Simulation summary

- hydrogen at an interstitial site near the junction of orthorhombic-phase HfO2(100) and amorphous Al2O3, 3.5 Å into the amorphous Al2O3 from interface 1, bonded to 1 O at charge +1, bonded to 2 Al at charge -1, Fermi level at the VBM of orthorhombic HfO2, against H2 molecules: HSE06 hybrid DFT (remark: one site in one model; not checked against measurements) ΔEf, charge state 0 2.55 eV, ΔEf, charge state -1 5.01 eV
- bond scission in AlH(CH3)2* to give AlH(CH3)* and CH3* on the NiAl(110) slab terminated by Al and Ni and precovered with nickel at 22.4 atoms/nm², surface cell area 0.94 nm²: r²SCAN+rVV10//rev-vdW-DF2 (remark: this method puts whole depositions too far uphill; the surface itself rearranges; may include the slab's own magnetism; the program warned about an electronic state; the layer rearranges into a higher form than its reference, and a lower one may exist; an adsorbed state may be short-lived; it may split as it lands; the layer rearranges into a lower form than its reference) energy change of the surface reaction, each species adsorbed on its own -0.19 eV
- PH on the Al/Ru-terminated (110) surface of RuAl: optB88-vdW//rev-vdW-DF2 (remark: the same calculation in rev-vdW-DF2 missed its lab check) formation energy referenced to gas-phase PH3 and H2 -1.68 eV
- aqueous conversion of [CuI2(H2O)]⁻ (distorted trigonal planar, singlet) to [CuI2]⁻ (linear, singlet), equation balanced using liquid H2O: PBE0-D3(BJ)/SMD//B3LYP-D4 with no outer waters (remark: not checked against measurements) standard Gibbs energy difference (products − reactants) at 25 °C -11.9 kJ mol⁻¹
- Si–N bond cleavage by H3PO4 together with H3O⁺ in the silicon nitride cluster model SiH(OH)2-NHSiH3 in aqueous solution, 3 additional explicit water molecules, 1 M preassociated etchant, associative pathway: ωB97M-V/SMD//B3LYP-D4 (remark: this method missed its lab check; ωB97M-V's Si-N barriers are far below those from measured etch rates) effective activation Gibbs energy at 25 °C (maximum rise above the lowest preceding minimum, reactants included) 20.6 kJ mol⁻¹, common logarithm of the transition-state theory (TST) rate per bond per second with 1 molar pre-associated etchant at 25 °C 9.2
- Ta45Ti30N25 with an amorphous structure, liquid-quenched: DFT (PBEsol) (remark: a learned potential made the glass) mass density 11.5 g/cc
- a Zn vacancy near the interface of amorphous Al2O3 on ZnO(11-20), 2.3 Å into the ZnO from interface 1: r2SCAN meta-GGA (remark: one site in one model; one charge is only metastable; the defect moves or rebonds away from this site; the same calculation in HSE06 missed its lab check) thermodynamic charge transition level ε(+2/+1) referenced to the ZnO valence band maximum -0.38 eV
- the reaction N2H4* → NH2NH* + H* on Ir(100): harmonic transition-state theory on RPBE//rev-vdW-DF2 log10 of the forward rate coefficient in s⁻¹ at 200 °C 7.6, log10 of the forward rate coefficient in s⁻¹ at 300 °C 8.6, log10 of the forward rate coefficient in s⁻¹ at 400 °C 9.3, lg(k_rev/s⁻¹) at 300 °C, site-normalised, unit coverages 5.4, log10 of the reactive uptake coefficient per gas-surface collision at T = 300 °C -0.6
- OH/H-terminated Ge(100)-(2×1) (one of each per dimer, all OH on the same side of the dimer row), Zr atom (in Cl3Zr; bonded to 3 Cl, and to 2 O of the surface) of reacted ZrCl4 (split into Cl3HOZr (with OH from the slab, on O) and Cl (on Ge)), coverage = 0.78/nm2: r²SCAN on r²SCAN+rVV10 geometries (remark: other products may be lower; less sure, as electrons probably drifted into a level that the hole pulls down) Bader charge of Zr with the core hole (hole charge included) 2.42 e, ΔN_Bader of the adsorbate (core-hole state minus ground state, overestimates charge transfer) 0.43
- reaction Ni(dmap)2* → Ni(CH3N(CH3)CHCH(CH3)O)(dmap)* + H* on Ni/Si-terminated NiSi(111) precovered with 3.9 CH3 per nm², 1.54 nm² cell, dmap: 1-dimethylamino-2-propoxide: r²SCAN+rVV10//rev-vdW-DF2 (remark: the same calculation in rev-vdW-DF2 missed its lab check on clean surfaces' barriers; a bond is so stretched that an adsorbate may be little more than its pieces; the layer rearranges into a higher form than its reference, and a lower one may exist) ETS − EIS, with the adsorbed reactant as initial state 2.10 eV
- amorphous In-Ga-O with In:Ga = 1:5, O atom (bonded to 3 Ga; 2.62 Å from the defect) at an O vacancy holding two H (charge 0; as two H on metals; the missing O was bonded to 3 Ga; nearest metals Ga at 1.9 Å, Ga at 1.9 Å, Ga at 2.1 Å, Ga at 3.1 Å and Ga at 3.6 Å): LAK on r²SCAN geometries (remark: such values missed their lab check; a learned potential made the glass) nuclear quadrupole coupling constant C_Q of ¹⁷O 5.00 MHz
- beta-Si3N4, H_i-Vac_Si associate, total magnetization (μB): 0 for q = -1, 1 for q = -2, metastable minimum for q = -2: r2SCAN meta-GGA (remark: one charge is never the lowest (negative U); the carrier moves to other atoms on the way, and a lower barrier may exist; one vibration describes it poorly; such barriers missed their lab check, and real ones can be far lower) classical activation energy for electron capture at charge -1, from the CC diagram 0.01 eV